Computed values

reaction Rh(hfac)(CO)2(g) + 5/2 chd(g) → Rh(s) + 5/2 C6H6(g) + 2 CF3CHO(g) + 2 CO(g) + CH4(g), chd: 1,3-cyclohexadiene, hfac: hexafluoroacetylacetonate by rev-vdW-DF2 (remark: this method missed its lab check, putting depositions too far uphill) => reaction energy (electronic) 0.54 eV, reaction free energy at 200 °C with each gas at 1 bar -2.69 eV, reaction free energy at 300 °C with each gas at 1 bar -3.29 eV, reaction free energy at 400 °C with each gas at 1 bar -3.89 eV
reaction Ru(dmbd)(CO)3(g) + 3 [AlH(CH3)2]2(g) → RuAl6(s) + dmbd(g) + 3 CO(g) + 6 CH3(g) + 6 CH4(g), dmbd: 2,3-dimethylbutadiene by rev-vdW-DF2 (remark: this method missed its lab check, putting depositions too far uphill) => reaction energy (electronic) 9.29 eV, reaction free energy at 200 °C with each gas at 1 bar 1.61 eV, reaction free energy at 300 °C with each gas at 1 bar 0.10 eV, reaction free energy at 400 °C with each gas at 1 bar -1.38 eV
reaction IrCp(CO)2(g) + 2 H2O(g) → Ir(s) + 3/4 CpH(g) + 3/4 CO2(g) + 5/2 CO(g) + 9/4 H2(g) by rev-vdW-DF2 (remark: this method missed its lab check, putting depositions too far uphill) => reaction energy (electronic) 2.53 eV, reaction free energy at 200 °C with each gas at 1 bar -0.03 eV, reaction free energy at 300 °C with each gas at 1 bar -0.45 eV, reaction free energy at 400 °C with each gas at 1 bar -0.87 eV
reaction Ru(cod)(CO)3(g) + 8 O2(g) → Ru(s) + 8 CO2(g) + 3 CO(g) + 6 H2(g), cod: 1,5-cyclooctadiene by optB88-vdW//rev-vdW-DF2 (remark: this method missed its lab check, putting depositions too far uphill) => reaction energy (electronic) -28.83 eV, reaction free energy at 200 °C with each gas at 1 bar -34.80 eV, reaction free energy at 300 °C with each gas at 1 bar -35.82 eV, reaction free energy at 400 °C with each gas at 1 bar -36.85 eV